{"formula": "BaNb2O4", "sg": "Pbcm", "xc": "DFT-HSE06", "calculated E_gap [eV]": 1.5}